Computed values

## Na<sub>4</sub>CdP<sub>2</sub>(0001) surface (space group R-3m)
DFT-r2SCAN results
surface energy: 0.24 J/m2

## GaAl2P3 (space group P3m1), temperature: 300
Boltzmann equation in r²SCAN+rVV10 results
mean lattice thermal conductivity at 300 K by the Boltzmann equation in r2SCAN: 51.97 W/(m K)
lattice thermal conductivity in r2SCAN with dispersion forces at 300 K in the worst direction: 37.64 W/(m K)
ratio of the lattice thermal conductivity in r2SCAN with dispersion forces at 300 K in the best direction to that in the worst: 1.57
mean width of the phonons, as a share of their frequency, in r2SCAN with dispersion forces at 300 K: 0.4 %
share of the lattice thermal conductivity that is tunnelling between modes at 300 K by the Boltzmann equation in r2SCAN: 0.30 %

## Li2MgGeTe4 (space group I-42m)
r²SCAN with independent particles and HSE06's gap, at long wavelengths results
long-wave birefringence by independent particles: 0.057
long-wave refractive index by independent particles: 2.49

## 3R-CaGe<sub>2</sub>(20-25) surface
r²SCAN+rVV10 results
work function: 3.80 eV

## V<sub>4</sub>MoMn (space group P4/mmm)
DFT-r2SCAN results
density: 7.32 g/cm³
energy above competing phases: 28 meV/atom
cohesive energy: 4.69 eV/atom
states at Fermi level: 0.91 per eV per atom

## LuMoO<sub>4</sub> (space group C2/c), temperature: 300
Boltzmann equation in the hybrid HSE06 results
mean width of the phonons, as a share of their frequency, at 300 K by the Boltzmann equation in HSE06: 2.19 %
share of the lattice thermal conductivity that is tunnelling between modes at 300 K by the Boltzmann equation in HSE06: 6.42 %

## SrTa<sub>2</sub>O<sub>6</sub> (space group Pnma)
r²SCANh results
computed least direct gap: 4.68 eV
density: 7.68 g/cm³
energy above competing phases: -30 meV/atom
experiment: band gap = 4.4 eV (orthorhombic)

## GdAuTe<sub>2</sub> (space group P-42<sub>1</sub>m)
r²SCAN+rVV10 results
volume: 28.7 Å³/atom

## RhAs (space group Pnma)
DFT-r2SCAN results
magnetic moment: 0.00 μB/atom

## ZrAsH(20-21) surface (space group P-6m2)
DFT-r2SCAN results
surface energy: 1.58 J/m2

## double perovskite Sr<sub>2</sub>AlNbO<sub>6</sub>
r²SCAN+rVV10 results
magnetic moment: 0.00 μB/atom

## V<sub>2</sub>NiGa(110) surface (space group Immm)
DFT-r2SCAN results
surface energy: 2.40 J/m2

## InAsTe<sub>3</sub>(102) surface (space group P2<sub>1</sub>/m)
DFT-r2SCAN results
work function: 4.71 eV

## Sc3Se2S2 (space group C2/m), (31-1) surface
DFT-r2SCAN results
work function: 3.80 eV

## Sr<sub>2</sub>H<sub>2</sub>Te (space group I4/mmm)
the Bethe-Salpeter equation (on r²SCAN's bands) results
binding energy of the lowest singlet exciton by the Bethe-Salpeter equation: 0.223 eV
separation of the lowest singlet from the first that isn't dark: 0.000 meV

## HgZn<sub>3</sub>Te<sub>4</sub> (space group I-42m)
DFT-r2SCAN results
density: 6.25 g/cm³
energy above competing phases: 6 meV/atom
cohesive energy: 2.21 eV/atom